DFT results

Q: What does rev-vdW-DF2 give for SiCl2F adsorbate on the silicon-terminated (112) face of tetragonal-phase WSi2 (remark: some starts fell apart, so it may be short-lived)?
A: The shortest bond from adsorbate Si to surface Si is 2.33 Å, the F-Si bond length within the adsorbate is 1.60 Å and the Si-Cl bond length within the adsorbate is 2.06 Å.

Q: What does rev-vdW-DF2 give for SiHCl2 adsorbed on the (111) facet of NiSi2 with Si as the terminating layer?
A: The shortest bond from adsorbate Si to surface Si is 2.34 Å, the Cl-Si bond length within the adsorbate is 2.07 Å and the Si-H bond length within the adsorbate is 1.49 Å.

Q: What does rev-vdW-DF2 give for the cyclo[CH(SiCl)CHCHCHCH] ring on Si-terminated MoSi2(112) (tetragonal phase) (remark: the surface itself rearranges)?
A: The shortest bond from adsorbate Si to surface Si is 2.35 Å, the shortest bond from adsorbate Si to surface Mo is 2.56 Å, the shortest bond from adsorbate C to surface Si is 1.95 Å, the Cl-Si bond length within the adsorbate is 2.12 Å, the Si-C bond length within the adsorbate is 1.93 Å and the longest C-C bond length within the adsorbate is 1.56 Å.

Q: What does rev-vdW-DF2 give for SiHBr adsorbed on the (10-12) facet of TaSi2 with Si as the terminating layer (remark: the surface itself rearranges)?
A: The shortest bond from adsorbate Si to surface Si is 2.42 Å, the shortest bond from adsorbate Si to surface Ta is 2.58 Å, the shortest bond from adsorbate H to surface Ta is 1.97 Å, the Si-H bond length within the adsorbate is 1.62 Å and the Si-Br bond length within the adsorbate is 2.24 Å.

Q: What does rev-vdW-DF2 give for SiH3SiH2* on Si-terminated C54-TiSi2(111) precovered with 8.8 Si*/nm² (slab cell with a surface area of 1.36 nm²)?
A: The shortest bond from adsorbate Si to surface Si is 2.35 Å, the longest Si-H bond length within the adsorbate is 1.50 Å and the Si-Si bond length within the adsorbate is 2.35 Å.

Task: estimate the rev-vdW-DF2 result for SiH3SiH2/NiSi(111) (Ni/Si termination, Cp precoverage 1.9 nm⁻²) (slab cell with a surface area of 1.54 nm²).
Answer: shortest bond from adsorbate Si to surface Si 2.36 Å, longest Si-H bond length within the adsorbate 1.51 Å and Si-Si bond length within the adsorbate 2.35 Å

Task: estimate the rev-vdW-DF2 result for SiI adsorbed on Si-terminated Mo3Si(110).
Answer: shortest bond from adsorbate Si to surface Si 2.49 Å, shortest bond from adsorbate Si to surface Mo 2.50 Å and Si-I bond length within the adsorbate 2.46 Å

Task: estimate the rev-vdW-DF2 result for cyclo[C(CH3)(SiH)CHCHCHCH] adsorbed on Si-terminated HfSi(210) (axes b < c < a).
Answer: shortest bond from adsorbate Si to surface Si 2.33 Å, shortest bond from adsorbate Si to surface Hf 2.62 Å, shortest bond from adsorbate H to surface Hf 2.17 Å, shortest bond from adsorbate C to surface Hf 2.80 Å, longest C-C bond length within the adsorbate 1.54 Å and C-Si bond length within the adsorbate 1.98 Å